{"compound": "YCrSi", "space_group": "P4/nmm, no. 129", "method": "HSE", "remark": "not the ground state; doubtful", "enthalpy of formation [eV per atom]": -0.1}